First-principles data

Task: estimate the ωB97M-V//ωB97X-D3(BJ) result for the gas-phase dissociative ionization e⁻ + AlCpH2 → AlCpH + H⁺ + 2 e⁻ (remark: not checked against measurements).
Answer: thermodynamic threshold (T = 0 K) 16.85 eV

Task: estimate the B2GP-PLYP-D3(BJ)//ωB97X-D3(BJ) result for the gas-phase dissociative ionization e⁻ + TaCl4(NMe2) → TaCl4 + NMe2⁺ + 2 e⁻ (remark: not checked against measurements; a ground state's spin is unsure; the ion is taken intact, though it has a lower isomer).
Answer: thermodynamic threshold (T = 0 K) 12.27 eV

Task: estimate the B2GP-PLYP-D3(BJ)//ωB97X-D3(BJ) result for the gas-phase dissociative ionization e⁻ + WCp2H → WCp2⁺ + H + 2 e⁻ (remark: not checked against measurements).
Answer: thermodynamic threshold (T = 0 K) 8.91 eV

Task: estimate the r²SCAN-D4//ωB97X-D3(BJ) result for the gas-phase dissociative electron attachment e⁻ + SnMe3(NMe2) → SnMe3⁻ + NMe2 (remark: not checked against measurements).
Answer: thermodynamic threshold (T = 0 K) 0.91 eV

Task: estimate the CCSD(T)//ωB97X-D3(BJ) result for the gas-phase ion-pair formation e⁻ + InMePh → InPh⁺ + CH3⁻ + e⁻ (remark: not checked against measurements).
Answer: thermodynamic threshold (T = 0 K) 8.36 eV

Q: What does B2GP-PLYP-D3(BJ)//ωB97X-D3(BJ) give for the gas-phase dissociative ionization e⁻ + Mg(NMe2)(OH) → Mg(OH)⁺ + NMe2 + 2 e⁻ (remark: not checked against measurements)?
A: The thermodynamic threshold (T = 0 K) is 10.30 eV.

Task: estimate the PBE0-D3(BJ)//ωB97X-D3(BJ) result for the gas-phase dissociative ionization e⁻ + SnMe2(NH2) → SnMe(NH2)⁺ + CH3 + 2 e⁻ (remark: not checked against measurements).
Answer: thermodynamic threshold (T = 0 K) 9.17 eV

Task: estimate the ωB97M-V//ωB97X-D3(BJ) result for the gas-phase ion-pair formation e⁻ + AlMe2(CH2tBu) → AlMe(CH2tBu)⁺ + CH3⁻ + e⁻ (remark: not checked against measurements).
Answer: thermodynamic threshold (T = 0 K) 9.15 eV

Task: estimate the ωB97M-V//ωB97X-D3(BJ) result for the gas-phase dissociative ionization e⁻ + SiCl3(NHMe) → SiCl2(NHMe) + Cl⁺ + 2 e⁻ (remark: not checked against measurements).
Answer: thermodynamic threshold (T = 0 K) 17.82 eV

Q: What does CCSD(T)//ωB97X-D3(BJ) give for the gas-phase electron-impact dissociative ionization BH2(CF3) + e⁻ → H⁺ + BH(CF3) + 2e⁻ (remark: not checked against measurements)?
A: The thermodynamic threshold (T = 0 K) is 18.16 eV.

Task: estimate the ωB97M-V//ωB97X-D3(BJ) result for the gas-phase dissociative ionization e⁻ + AlMe3(thf) → AlMe3⁺ + THF + 2 e⁻ (thf: tetrahydrofuran) (remark: not checked against measurements).
Answer: thermodynamic threshold (T = 0 K) 9.87 eV

Task: estimate the r²SCAN-D4//ωB97X-D3(BJ) result for the gas-phase dissociative ionization e⁻ + GaH2(OtBu) → GaH(OtBu)⁺ + H + 2 e⁻ (remark: not checked against measurements).
Answer: thermodynamic threshold (T = 0 K) 9.97 eV